Calculations on a (100) slab of B2CRh2Y in I4/mmm (5.6-Å-thick slab) with DFT-HSE06 yield a calculated band gap of 0.0 eV.
With DFT-PBEsol, we obtain for a (10-11) slab of BaBiBrCa in R-3m (4.5-Å-thick slab) a calculated band gap of 1.6 eV.